Li3CoO (R-3m) by PBEsol => magnetic moment 0.40 Bohr magnetons per atom